{"formula": "NdOF", "sg": "Pnma", "case": "at 300 K", "xc": "r²SCAN", "lattice thermal conductivity κL in the a direction [W m⁻¹ K⁻¹]": 1.9, "LTC along the b-axis [W m⁻¹ K⁻¹]": 2.5, "c-axis phonon thermal conductivity kph [W m⁻¹ K⁻¹]": 2.5}